We ran r2SCAN meta-GGA on TaNi2Ir (Amm2, orthorhombic) and found that its reflectance (450 nm) is 57 %, its reflectance (550 nm) is 58 %, its reflectance (633 nm) is 57 % and its reflectance (650 nm) is 57 %.
When Co2RhIr (I-4m2, tetragonal) is calculated with r2SCAN meta-GGA, the reflectance (450 nm) is 71 %, the reflectance (550 nm) is 71 %, the reflectance (633 nm) is 68 % and the reflectance (650 nm) is 67 %.
We ran r2SCAN meta-GGA on Co7Zn (Fm-3m, cubic) and found that its reflectance (450 nm) is 52 %, its reflectance (550 nm) is 61 %, its reflectance (633 nm) is 67 % and its reflectance (650 nm) is 67 %.
We ran r2SCAN meta-GGA on Nb2NiSi2 (C2/m) and found that its reflectance (450 nm) is 48 %, its reflectance (550 nm) is 52 %, its reflectance (633 nm) is 52 % and its reflectance (650 nm) is 52 %.
We ran r2SCAN meta-GGA on ZrP2 (zirconium diphosphide) (Pnma, orthorhombic) and found that its reflectance (450 nm) is 50 %, its reflectance (550 nm) is 47 %, its reflectance (633 nm) is 46 % and its reflectance (650 nm) is 46 %.
When Sr2RhAuAl4 (Amm2, orthorhombic) is calculated with r2SCAN meta-GGA, the reflectance (450 nm) is 41 %, the reflectance (550 nm) is 43 %, the reflectance (633 nm) is 57 % and the reflectance (650 nm) is 58 %.
We ran r2SCAN meta-GGA on MgPd6In (P-6m2, hexagonal) and found that its reflectance (450 nm) is 56 %, its reflectance (550 nm) is 60 %, its reflectance (633 nm) is 62 % and its reflectance (650 nm) is 63 %.
When Sr3Pd2Ag7 (R-3m, rhombohedral) is calculated with r2SCAN meta-GGA, the reflectance (450 nm) is 50 %, the reflectance (550 nm) is 52 %, the reflectance (633 nm) is 66 % and the reflectance (650 nm) is 69 %.
We ran r2SCAN meta-GGA on ZnGa (Cmcm, orthorhombic) and found that its reflectance (450 nm) is 85 %, its reflectance (550 nm) is 85 %, its reflectance (633 nm) is 83 % and its reflectance (650 nm) is 83 %.
We ran r2SCAN meta-GGA on BaIrZnIn2 (P4/mmm, tetragonal) and found that its reflectance (450 nm) is 50 %, its reflectance (550 nm) is 45 %, its reflectance (633 nm) is 46 % and its reflectance (650 nm) is 45 %.
We ran r2SCAN meta-GGA on Ba2Pt3ZnSi4 (P-4m2, tetragonal) and found that its reflectance (450 nm) is 45 %, its reflectance (550 nm) is 54 %, its reflectance (633 nm) is 58 % and its reflectance (650 nm) is 57 %.
We ran r2SCAN meta-GGA on Mg3In (R-3m) and found that its reflectance (450 nm) is 85 %, its reflectance (550 nm) is 84 %, its reflectance (633 nm) is 82 % and its reflectance (650 nm) is 81 %.
We ran r2SCAN meta-GGA on Y2RhCuGa4 (Amm2) and found that its reflectance (450 nm) is 47 %, its reflectance (550 nm) is 52 %, its reflectance (633 nm) is 56 % and its reflectance (650 nm) is 56 %.
When ScMg3Zr2 (C2/m, monoclinic) is calculated with r2SCAN meta-GGA, the reflectance (450 nm) is 58 %, the reflectance (550 nm) is 61 %, the reflectance (633 nm) is 62 % and the reflectance (650 nm) is 62 %.
We ran r2SCAN meta-GGA on CaNiSi (C2/m, monoclinic) and found that its reflectance (450 nm) is 41 %, its reflectance (550 nm) is 48 %, its reflectance (633 nm) is 52 % and its reflectance (650 nm) is 53 %.
We ran r2SCAN meta-GGA on Ba2Mg4Sn3Ge (P-4m2) and found that its reflectance (450 nm) is 54 %, its reflectance (550 nm) is 47 %, its reflectance (633 nm) is 38 % and its reflectance (650 nm) is 38 %.
When Ti4Mn3Cu (P4/mmm) is calculated with r2SCAN meta-GGA, the reflectance (450 nm) is 52 %, the reflectance (550 nm) is 53 %, the reflectance (633 nm) is 52 % and the reflectance (650 nm) is 52 %.
When CaPt4Au8 (I4/mmm, tetragonal) is calculated with r2SCAN meta-GGA, the reflectance (450 nm) is 50 %, the reflectance (550 nm) is 53 %, the reflectance (633 nm) is 56 % and the reflectance (650 nm) is 57 %.
When Pd2Au3 (Cmcm, orthorhombic) is calculated with r2SCAN meta-GGA, the reflectance (450 nm) is 53 %, the reflectance (550 nm) is 58 %, the reflectance (633 nm) is 61 % and the reflectance (650 nm) is 61 %.
When Pr3Tl (Pm-3m, cubic) is calculated with r2SCAN meta-GGA, the reflectance (450 nm) is 51 %, the reflectance (550 nm) is 64 %, the reflectance (633 nm) is 66 % and the reflectance (650 nm) is 65 %.
When Ag4Au2In3 (P-1) is calculated with r2SCAN meta-GGA, the reflectance (450 nm) is 74 %, the reflectance (550 nm) is 72 %, the reflectance (633 nm) is 76 % and the reflectance (650 nm) is 77 %.
We ran r2SCAN meta-GGA on Ca2AlGe (Amm2, orthorhombic) and found that its reflectance (450 nm) is 44 %, its reflectance (550 nm) is 45 %, its reflectance (633 nm) is 51 % and its reflectance (650 nm) is 51 %.
We ran r2SCAN meta-GGA on ZnPdRh2O6 (Cmmm) and found that its reflectance (450 nm) is 33 %, its reflectance (550 nm) is 32 %, its reflectance (633 nm) is 25 % and its reflectance (650 nm) is 24 %.
When CaC (calcium monocarbide) (C2/m, monoclinic) is calculated with r2SCAN+rVV10, the reflectance (450 nm) is 13 %, the reflectance (550 nm) is 48 %, the reflectance (633 nm) is 58 % and the reflectance (650 nm) is 59 %.